First-principles data

According to r2SCAN on HSE06 geometries, a defect pair of an O interstitial and H at an interstitial site (Oᵢ–Hᵢ) in corundum (Al₂O₃) (charge 0, spin 1/2, about C1 symmetry, nucleus: O with 4 Al at 1.84 to 2.00 Å, 2.18 Å from the atom with the most spin) (remark: this charge is never the stable one) has a quadrupole coupling eQVzz/h of ¹⁷O of 1.84 MHz and a net spin on the atom (in its Voronoi cell) of 0.049 electrons. According to r2SCAN meta-GGA, an O atom (bonded to 1 In and 2 Ga; to 1 In, 2 Ga and 1 Zn without the defect; 2.70 Å from the defect) at interstitial H (charge +1; as a hydroxyl; nearest metals Ga at 2.3 Å, Ga at 2.6 Å, In at 2.7 Å, Ga at 2.9 Å and Ga at 3.1 Å) in amorphous InGaZnO4 of low density (4.75 g/cm³) (remark: such values missed their lab check; a learned potential made the glass; includes a lasting rearrangement of the glass) has a quadrupole coupling C_Q of ¹⁷O of 4.68 MHz and a field-gradient asymmetry η of 0.61. According to r2SCAN+rVV10, an O atom (in C3H9O3Si; bonded to 2 O) of the adsorbed product of the step O-SiMe3* + O3 → O-SiMe2(CH2-OOOH)* (earlier: SiMe3(NMe2) binds at O-H and loses NMe2 as HNMe2) on α-cristobalite SiO₂(101) with 4.9 Q³ silanols/nm² (coverage 0.61 per nm²) (remark: the product may have lower forms) has a shortest bond length O-O of 1.42 Å, a longest bond length O-O of 1.45 Å and a height above the adsorbate-free surface's top heavy atom of 2.6 Å. At the RPBE on rescaled r2SCAN geometries level, a single N atom inserted into amorphous TaN (in one cell, at the highest saddle of the easiest endless path, with nearby atoms Ta 1.93, Ta 1.97, Ta 1.98 Å away, without zero-point energy) (remark: not checked against measurements; exchange with the host's own atoms wasn't searched, and may be easier; for H in metallic glasses such barriers are mostly above the measured ones; a learned potential made the glass) shows an activation energy of permeation (per atom, from N2 gas) of 1.57 eV and an activation energy of diffusion of 2.95 eV.